{"compound": "β-Ga₂O₃", "system": "Pb_Ga defect, charge state +1, on the octahedral gallium site", "method": "GGA-PBEsol", "lead–oxygen distance for the 3 closest oxygen neighbors [Å]": 2.11, "spring constant along the Pb–O axis for each of the 3 nearest O atoms [eV/Å²]": 10.0, "d(Pb–O) for the 4th nearest O atom [Å]": 2.18, "Pb–O stretching force constant for the 4th nearest O atom [eV/Å²]": 7.0, "5th to 6th shortest Pb–O interatomic distance [Å]": 2.21, "Pb–O stretching force constant for the 5th to 6th nearest O atoms [eV/Å²]": 5.5}